Computed values

V4O5 (I4/m), element: Li / HSE06 / average binding energy of interstitial Li 1.53 eV / average lithium insertion voltage 1.53 V / volume expansion upon Li insertion 4.0 % / computed Eg after Li filling 1.01 eV
Nb7O8 (Cmmm), element: Li / r²SCANh / average binding energy of interstitial Li 0.98 eV / average lithium insertion voltage 0.98 V / volume expansion upon Li insertion 3.0 % / ΔE vs. competing phases (Li-filled host) 98 meV per atom / computed Eg after Li filling 0.00 eV
Nb2O3 (R-3), element: Li / r²SCAN / average binding energy of interstitial Li 1.02 eV / average lithium insertion voltage 1.02 V / volume expansion upon Li insertion -1.8 % / incorporated Li content x (atoms/f.u.) 1.5 / ΔE vs. competing phases (Li-filled host) 181 meV per atom
vanadium pentoxide (Cmm2), element: Li / r²SCAN / average binding energy of interstitial Li 3.23 eV / average lithium insertion voltage 3.23 V / volume expansion upon Li insertion 13.2 % / incorporated Li content x (atoms/f.u.) 1 / ΔE vs. competing phases (Li-filled host) 57 meV per atom
Cu4Ti3O8 (R-3m), element: Li / r²SCAN / average binding energy of interstitial Li 2.86 eV / average lithium insertion voltage 2.86 V / volume expansion upon Li insertion 0.6 %